amorphous gallium-zinc oxide (2:1 Ga:Zn), O atom (bonded to 2 Ga and 1 Zn at 1.82 to 2.06 Å), quenched structure 8, no defects
functional: DFT-r2SCAN
remark: such values missed their lab check; a learned potential made the glass; the sign means little, as η is near 1
¹⁷O C_Q: -5.32 MHz
η (EFG): 0.96

non-crystalline In–Ga–Zn oxide with [In]:[Ga]:[Zn] = 3:2:1, O atom (bonded to 2 Ga and 1 Zn; 3.00 Å from the defect) at an O vacancy (charge 0; the missing O was bonded to 1 In, 1 Ga and 2 Zn; nearest metals In at 1.7 Å, Zn at 1.9 Å, Zn at 2.2 Å, Ga at 2.6 Å and In at 3.6 Å)
functional: HSE06 on r2SCAN geometries
remark: such values missed their lab check; a learned potential made the glass; includes a lasting rearrangement of the glass
¹⁷O C_Q: 6.15 MHz

amorphous indium-gallium oxide (1:2 In:Ga), O atom (bonded to 2 In and 1 Ga at 1.89 to 2.17 Å), quenched structure 6, no defects
functional: HSE06 on r2SCAN geometries
remark: such values missed their lab check; a learned potential made the glass
¹⁷O C_Q: 5.41 MHz

non-crystalline In–Ga–Zn oxide with [In]:[Ga]:[Zn] = 1:4:1, O atom (bonded to 2 In and 2 Ga; to 2 In and 1 Ga without the defect; 3.46 Å from the defect) at an O vacancy holding two H (charge +2; as one H on metal and a hydroxyl; the missing O was bonded to 2 Ga and 1 Zn; nearest metals Ga at 1.8 Å, Ga at 1.9 Å, Zn at 2.6 Å, Ga at 2.9 Å and Ga at 3.7 Å)
functional: HSE06 on r2SCAN geometries
remark: such values missed their lab check; a learned potential made the glass
¹⁷O C_Q: -2.08 MHz

amorphous indium-gallium oxide (2:1 In:Ga), O atom (bonded to 3 In at 2.05 to 2.10 Å), quenched structure 6, no defects
functional: DFT-r2SCAN
remark: such values missed their lab check; a learned potential made the glass
¹⁷O C_Q: 4.31 MHz
η (EFG): 0.64

amorphous gallium-zinc oxide (5:1 Ga:Zn), O atom (bonded to 2 Ga and 1 Zn; 2.88 Å from the defect) at an O vacancy (charge 0; the missing O was bonded to 3 Ga; nearest metals Ga at 1.5 Å, Ga at 1.6 Å, Ga at 2.1 Å, Ga at 3.6 Å and Ga at 3.7 Å)
functional: DFT-r2SCAN
remark: such values missed their lab check; a learned potential made the glass
¹⁷O C_Q: 5.59 MHz
η (EFG): 0.22

non-crystalline InGaZnO4, O atom (bonded to 2 In and 1 Ga; 3.50 Å from the defect) at an O vacancy holding one H (charge -1; as H on metal; the missing O was bonded to 3 In and 1 Zn; nearest metals In at 1.7 Å, Zn at 1.7 Å, In at 2.1 Å, In at 2.5 Å and Ga at 3.6 Å)
functional: HSE06 on r2SCAN geometries
remark: such values missed their lab check; a learned potential made the glass; it may ionize in a larger cell; metals trap two of the electrons, and in HSE06 such forms are almost never as stable as charge +1
¹⁷O C_Q: 4.34 MHz

amorphous indium-gallium oxide (1:5 In:Ga), O atom (bonded to 2 In and 1 Ga; to 1 In and 2 Ga without the defect; 3.24 Å from the defect) at an O vacancy with two H 3.9 and 4.1 Å away (charge 0; as two H on metals; the missing O was bonded to 3 Ga; the metals nearest to the vacant site are Ga at 2.1 Å, Ga at 2.1 Å, Ga at 2.8 Å, Ga at 2.9 Å and Ga at 2.9 Å)
functional: HSE06 on r2SCAN geometries
remark: such values missed their lab check; a learned potential made the glass; includes a lasting rearrangement of the glass
¹⁷O C_Q: 5.10 MHz